Computed values

Compound, System, Method, Remark, log10 of the desorption rate constant in s⁻¹ at 200 °C, log10 of the desorption rate constant in s⁻¹ at 300 °C, log10 of the desorption rate constant in s⁻¹ at 400 °C
SiBr3CH3 adsorbed on Si-terminated tetragonal MoSi2(112), -, detailed balance with unit sticking on rev-vdW-DF2, this method missed its lab check on binding energies, 11.8, 12.6, 13.1
Rh(EtCp)(chd) adsorbed on Rh(211), "chd: 1,3-cyclohexadiene", detailed balance with unit sticking on rev-vdW-DF2, this method missed its lab check on binding energies, -20.8, -13.9, -9.1